Simulation summary

Crystal & System & Theory & Shortest distance from the molecule's O to the surface's Cu [Å] & Net Bader charge of the adsorbed molecule [e] \\
\hline
bare Cu(111) & H2O adsorbed on a full inhibitor layer of iodoethane (bound by EtI → C2H5* + I*; 2.7 per nm²), 1.48 nm² cell & r²SCAN+rVV10 & 2.18 & 0.01 \\